First-principles data

optB88-vdW//rev-vdW-DF2 run on the reaction CH3CH2OH* → CH3CHOH* + H* on Ru(0001) (remark: the same calculation in rev-vdW-DF2 missed its lab check) finished: intrinsic activation energy of the surface step, from the adsorbed reactant = 0.75 eV, transition-state energy referenced to the vapour-phase reactant = -0.12 eV
r2SCAN+rVV10//rev-vdW-DF2 run on H-transfer step from adsorbed CH₂C(C)CH₂ to the Mo(111) surface, CH₂C(C)CH₂* → CH₂C(C)CH* + H* (remark: the same calculation in rev-vdW-DF2 missed its lab check) finished: intrinsic activation energy of the surface step, from the adsorbed reactant = 0.52 eV
optB88-vdW//rev-vdW-DF2 run on bond scission in SiBrCl* yielding SiBr* + Cl* on hexagonal MoSi₂(101̄1) terminated by Si atoms (remark: the same calculation in rev-vdW-DF2 missed its lab check) finished: intrinsic activation energy of the surface step, from the adsorbed reactant = 0.35 eV
RPBE//rev-vdW-DF2 run on surface reaction CF₃CO_ads → CF₃_ads + CO_ads on Rh(111) with an I precoverage of 4.0 × 10¹⁴ atoms/cm², lateral cell area: 1.01 nm² finished: intrinsic activation energy of the surface step, from the adsorbed reactant = 1.58 eV, reverse activation barrier from the separately adsorbed products = 2.37 eV, ΔEa,app (covered − clean), with gas-phase reference states = 0.49 eV
RPBE//rev-vdW-DF2 run on the reaction Ir(acac)3* → Ir(CH3C(O)CC(CH3)O)(acac)2* + H* on Ir(111) precovered with 23.6 B per nm², 1.61 nm² cell, acac: acetylacetonate (remark: the search may have missed a lower arrangement of the layer) finished: intrinsic activation energy of the surface step, from the adsorbed reactant = 1.19 eV, transition-state energy referenced to the vapour-phase reactant = 1.23 eV
rev-vdW-DF2 run on reaction Ni(dmap)2* → Ni(CH3N(CH3)CHCH(CH3)O)(dmap)* + H* on Ni/Si-terminated NiSi(111), dmap: 1-dimethylamino-2-propoxide (remark: this method missed its lab check; the surface itself rearranges; DFT didn't follow the whole path) finished: intrinsic activation energy of the surface step, from the adsorbed reactant = 1.88 eV, transition-state energy referenced to the vapour-phase reactant = -0.68 eV
r2SCAN+rVV10//rev-vdW-DF2 run on dissociation of adsorbed CH₃C(CH)OH into adsorbed CH₃C(CH)O and H on the Al/Rh-terminated RhAl(110) surface (remark: the same calculation in rev-vdW-DF2 missed its lab check) finished: intrinsic activation energy of the surface step, from the adsorbed reactant = 0.52 eV
rev-vdW-DF2 run on surface reaction SiI₃OCH(CH₃)₂(ads) → SiI₂OCH(CH₃)₂(ads) + I(ads) on C49-TiSi₂(021) with Si termination (lattice parameters a < c < b) (remark: this method missed its lab check) finished: intrinsic activation energy of the surface step, from the adsorbed reactant = 0.01 eV, transition-state energy referenced to the vapour-phase reactant = -0.79 eV